Q: What does r²SCAN give for TiSi2 (titanium disilicide) [P6_222] (C40 phase, under uniaxial tensile stress along [2-1-10])?
A: The interatomic distance for the most elongated Si–Si neighbor pair under 12.5% tensile strain is 3.149 Å, the interatomic distance for the most elongated Si–Si neighbor pair under 15% tensile strain is 3.296 Å and the interatomic distance for the most elongated Si–Si neighbor pair under 17.5% tensile strain is 3.451 Å.

Q: What does r²SCAN give for WSi2 [I4/mmm] (C11b structure, in tension along [111], other stresses relaxed) (remark: past the first instability in r2SCAN)?
A: The interatomic distance for the most elongated Si–Si neighbor pair under 12.5% tensile strain is 2.915 Å, the interatomic distance for the most elongated Si–Si neighbor pair under 15% tensile strain is 2.974 Å, the interatomic distance for the most elongated Si–Si neighbor pair under 17.5% tensile strain is 3.075 Å, the interatomic distance for the most elongated Si–Si neighbor pair under 18.1% tensile strain is 3.106 Å, the interatomic distance for the most elongated Si–Si neighbor pair under 18.8% tensile strain is 3.137 Å and the interatomic distance for the most elongated Si–Si neighbor pair under 19.4% tensile strain is 3.175 Å.

Q: What does r²SCAN give for Si [P63/mmc] (hexagonal-diamond structure, in shear on (10-10) along [-12-10], other stresses relaxed)?
A: The interatomic distance of the Si-Si neighbours stretched most by the load at 17.5% strain in shear is 2.408 Å, the interatomic distance of the Si-Si neighbours stretched most by the load at 21% strain in shear is 2.413 Å, the interatomic distance of the Si-Si neighbours stretched most by the load at 24.5% strain in shear is 2.416 Å, the interatomic distance of the Si-Si neighbours stretched most by the load at 28% strain in shear is 2.418 Å and the interatomic distance of the Si-Si neighbours stretched most by the load at 31.5% strain in shear is 2.414 Å.

Q: What does r²SCAN give for TaSi2 (tantalum disilicide) [P6_222] (C40 phase, under uniaxial tensile stress along [0001]) (remark: past the first instability in r2SCAN)?
A: The interatomic distance for the most elongated Si–Si neighbor pair under 17.5% tensile strain is 2.883 Å, the interatomic distance for the most elongated Si–Si neighbor pair under 20% tensile strain is 2.933 Å, the interatomic distance for the most elongated Si–Si neighbor pair under 22.5% tensile strain is 2.983 Å and the interatomic distance for the most elongated Si–Si neighbor pair under 25% tensile strain is 3.031 Å.

Q: What does r²SCAN give for NbSi2 [P6222] (C40 structure, in shear on (0001) along [-12-10], other stresses relaxed)?
A: The interatomic distance of the Si-Si neighbours stretched most by the load at 17.5% strain in shear is 2.761 Å, the interatomic distance of the Si-Si neighbours stretched most by the load at 21% strain in shear is 2.820 Å, the interatomic distance of the Si-Si neighbours stretched most by the load at 21.4% strain in shear is 2.825 Å, the interatomic distance of the Si-Si neighbours stretched most by the load at 21.9% strain in shear is 2.830 Å, the interatomic distance of the Si-Si neighbours stretched most by the load at 22.3% strain in shear is 2.833 Å and the interatomic distance of the Si-Si neighbours stretched most by the load at 22.8% strain in shear is 2.821 Å.

Task: estimate the r²SCAN result for NiSi2 (nickel disilicide) [Fm-3m] (fluorite phase, (111)[11-2] shear deformation with the remaining strain components free to relax).
Answer: interatomic distance of the Si-Si neighbours stretched most by the load at 0% strain in shear 2.692 Å, interatomic distance of the Si-Si neighbours stretched most by the load at 1.4% strain in shear 2.705 Å, interatomic distance of the Si-Si neighbours stretched most by the load at 3.5% strain in shear 2.725 Å, interatomic distance of the Si-Si neighbours stretched most by the load at 7% strain in shear 2.756 Å, interatomic distance of the Si-Si neighbours stretched most by the load at 10.5% strain in shear 2.787 Å and interatomic distance of the Si-Si neighbours stretched most by the load at 14% strain in shear 2.821 Å